Computed values

PBEsol on HSE06 geometries predicts that Sc on Ga's site next to interstitial N in wurtzite GaN [P63mc] (charge +1, spin 1, about Cs symmetry, nucleus: Ga with 4 N at 1.90 to 1.93 Å, 1.93 Å from the atom with the most spin) (remark: the isotropic part lacks core polarization) has a Fermi contact term for ⁶⁹Ga of 52.0 MHz and a ⁶⁹Ga anisotropic hyperfine parameter b (A∥ = a + 2b) of 14.3 MHz.